melt-quenched amorphous InGaZnO<sub>4</sub> (quench rate 270 K/ps), Zn atom (bonded to 4 O at 1.93 to 2.00 Å), quenched sample no. 7, free of defects by r2SCAN (remark: such values missed their lab check; a learned potential made the glass) => ⁶⁷Zn C_Q 12.1 MHz, quadrupolar asymmetry parameter η<sub>Q</sub> 0.76